Computed values

[WC] Ti2AlO in P6_3/mmc: density of states within about 0.2 eV of the Fermi level = 0.666 states/eV per atom
[HISS+SOC] Ga3Al3As4Sb2 in Cm: hole mass (harmonic mean over directions) = 0.208 m_e
[PET-MAD-S 1.6 (machine-learned potential)] BiTeF in R-3m: shear modulus (Hill average) = 16.81 GPa, Young's modulus (Hill average) = 45.77 GPa, elastic constant C11 = 84.30 GPa, elastic constant C12 = 46.42 GPa, elastic constant C13 = 29.96 GPa, elastic constant C33 = 115.7 GPa
[rMS-RPBEl] Ti4CoAg in P4/mmm: energy of formation = -0.22 eV/atom